First-principles data

According to r2SCAN, a Va_{Y}⁰ center in Y-Ti-Pd compound Y₂TiPd₉ in P4/mmm (24-atom cell, from the pure elements) has a formation energy of 5.34 eV.
At the PBEsol level, a Zr_{Hf}⁰ center in ZrHfAs₂S₂ in C2 (30-atom cell, from the pure elements) shows a formation energy of -0.20 eV.
At the MACE-MPA-0+D3(BJ) (machine-learned potential) level, a Ga_{In}⁰ center (site 1 of 3) in indium gallium aluminum phosphide In₃GaAl₄P₈ in P3m1 (48-atom cell, from the pure elements) shows a formation energy of -0.56 eV.
At the rVV10 level, a neutral F interstitial in TaSn2SSe5 in Cm (27-atom cell, from the pure elements) shows a formation energy of -2.31 eV.
According to rVV10, a S_{Se}⁰ center (site 2 of 3) in Ta₂Hf₂S₅Se₃ in P3m1 (36-atom cell, from the pure elements) has a formation energy of -0.71 eV.
At the PET-MAD-S 1.6 (machine-learned potential) level, a Na_{K}⁰ center in K-Na compound KNa₂ in P6₃/mmc (36-atom cell, K-rich) shows a formation energy of 0.16 eV.
At the PBEsol level, a Va_{Rh}⁰ center (site 1 of 3) in Ir-Rh compound Ir₂Rh₃ in P1̄ (30-atom cell, Rh-rich) (remark: doubtful: it relaxed to a cell whose proportions differ from the given one's by over 8%) shows a formation energy of 2.16 eV.
According to PBEsol, a neutral Ba vacancy (next to 8 Si and 4 Zn) in Ba2ZnSi3 in Fmmm (24-atom cell, from the pure elements) has a formation energy of 2.63 eV.
According to HSE06, a S_{Se}⁰ center in In₅AgS₄Se₄ in P4̄2m (28-atom cell, from the pure elements) (remark: doubtful: it includes the strain energy of another functional's geometry) has a formation energy of -0.03 eV.
According to HSE06, a neutral Zn vacancy in YPt2Zn in P4/mmm (32-atom cell, from the pure elements) (remark: doubtful: it includes the strain energy of another functional's geometry) has a formation energy of 0.98 eV.
At the HSE06 level, a neutral H vacancy (2-fold site) in Sr2H3B5O11 in C2 (42-atom cell, from the pure elements) shows a formation energy of 2.88 eV.
At the r2SCAN level, a Va_{Te}⁰ center (site 3 of 3) in Zn₆S₂SeTe₃ in Cm (36-atom cell, from the pure elements) shows a formation energy of 2.87 eV.
According to MACE-MPA-0 (machine-learned potential), a Pt_{Sc}⁰ center in Sc-Pt-Pd-Ni compound ScPtPdNi in Pmmm (32-atom cell, from the pure elements) has a formation energy of 3.15 eV.
At the PBEsol level, a Gaᵢ⁰ center in Mg-Ga compound MgGa₁₂ in Im3̄ (26-atom cell, Mg-rich) shows a formation energy of 0.83 eV.
At the HSE06 level, a Va_{Si}⁰ center in iron aluminum silicide FeAlSi in I4mm (27-atom cell, from the pure elements) (remark: doubtful: it includes the strain energy of another functional's geometry) shows a formation energy of 1.60 eV.
According to HSE06, a Cu_{S}⁰ center in VCu₃S₂Te₂ in Cmm2 (32-atom cell, from the pure elements) (remark: doubtful: it includes the strain energy of another functional's geometry) has a formation energy of 3.66 eV.
According to r2SCAN+SOC, a neutral Bi-on-Ca antisite in CaPd3Bi in Imma (30-atom cell, from the pure elements) has a formation energy of 1.79 eV.
According to PBEsol+D3, a Hgᵢ⁰ center in mercury selenide HgSe in Pnma (32-atom cell, Hg-rich) (remark: doubtful: it includes the strain energy of another functional's geometry) has a formation energy of 1.04 eV.
According to LDA, a Brᵢ⁰ center in LiBrF₄ in I4̄ (48-atom cell, from the pure elements) (remark: doubtful: it includes the strain energy of another functional's geometry) has a formation energy of 1.18 eV.
At the r2SCAN level, a neutral Sc vacancy in La2Sc2Ge2N in I4/mmm (35-atom cell, from the pure elements) shows a formation energy of 2.55 eV.
At the PET-OMat-S (machine-learned potential) level, a neutral Ir vacancy in RuIr3Co3 in P63/m (28-atom cell, from the pure elements) shows a formation energy of 1.82 eV.
According to MACE-MPA-0 (machine-learned potential), a neutral Pb-on-Te antisite in PbTe2 in Pa-3 (24-atom cell, Pb-rich) has a formation energy of 0.28 eV.
At the r2SCAN+rVV10 level, a Va_{Ni}⁰ center (next to 9 Ni and 2 P) in lanthanum nickel phosphide LaNi₈P₂ in C2/m (33-atom cell, from the pure elements) shows a formation energy of 1.25 eV.
At the r2SCAN level, a Va_{F}⁰ center (site 2 of 2) in PdO₂F₂ in P1̄ (30-atom cell, from the pure elements) (remark: doubtful: it includes the strain energy of another functional's geometry) shows a formation energy of 3.01 eV.